alpha-Sn [Fd3̄m] / HSE06 / theoretical band-gap energy 0.0 eV; vs experiment: band gap 0.0 eV (α, 300 K)
Ni₃Pt₂Co [Cm], (010)-oriented surface, slab thickness = 3.9 Å / r²SCAN / theoretical band-gap energy 0.0 eV
Sn₂ZnBa [Cmcm] / GGA-PBEsol / theoretical band-gap energy 0.0 eV
Nb₂HfSb [Cmcm], (001)-oriented surface, slab thickness = 3.6 Å / HSE06 / theoretical band-gap energy 0.0 eV
Ga₄NP₃ [P3m1], (112̄0)-oriented surface, slab thickness = 9.2 Å / r²SCAN / theoretical band-gap energy 1.4 eV
SnGe₂ [C2/m], (100)-oriented surface, H-passivated thin film, t = 9.0 Å / r²SCAN / theoretical band-gap energy 0.8 eV
Ru₅TiSi₄ [P4/mmm], (101)-oriented surface, slab thickness = 5.8 Å / HISS / theoretical band-gap energy 0.0 eV
Sc₂GeTe₄ [I4̄m2] / HSEsol / theoretical band-gap energy 0.8 eV
TcSrO₃ [C2/m], (001)-oriented surface, slab thickness = 12.3 Å / HISS / theoretical band-gap energy 0.0 eV
Ni₅Ge [Cmmm], (010)-oriented surface, slab thickness = 15.5 Å / HISS / theoretical band-gap energy 0.0 eV
Zn₂HgMg₂Se₅ [I4̄m2], (100)-oriented surface, slab thickness = 6.2 Å / HSE06 / theoretical band-gap energy 2.3 eV
Li₂S [Pnma], (010)-oriented surface, slab thickness = 3.8 Å / HSE06 / theoretical band-gap energy 3.5 eV
CdBa [Pm3̄m], (110)-oriented surface, slab thickness = 11.7 Å / r²SCAN / theoretical band-gap energy 0.0 eV
Al₃CuRu₂ [P4/mmm] / HSE06 / theoretical band-gap energy 0.0 eV
Sn₂Si₅C [I4̄] / PBE0 / theoretical band-gap energy 1.5 eV
SrHOCl [P63mc], (11-20) surface, 4.1 Å film / AM05 / theoretical band-gap energy 4.9 eV
InCuCoNb [F4̄3m], (110)-oriented surface, slab thickness = 6.5 Å / HSE06 / theoretical band-gap energy 0.0 eV
BiCoLa₃ [I4/mcm], (100)-oriented surface, slab thickness = 3.7 Å / GGA-PBEsol / theoretical band-gap energy 0.0 eV
MnLaSbO₆ [P312] / HSE06 / theoretical band-gap energy 4.1 eV
Rh3Si [I4/mcm], (101) surface, 4.3 Å film / GGA-PBEsol / theoretical band-gap energy 0.0 eV
AlCuCoIr [F4̄3m], (110)-oriented surface, slab thickness = 4.1 Å / PBEsol+DMFT / theoretical band-gap energy 0.0 eV
Pb5S3SeTe [Imm2] / HSE06 / theoretical band-gap energy 0.7 eV
InZnAsSe [R3m], (112̄0)-oriented surface, slab thickness = 16.7 Å / HSE06 / theoretical band-gap energy 1.5 eV
IrSnSe [P21/c] / r²SCAN / theoretical band-gap energy 0.6 eV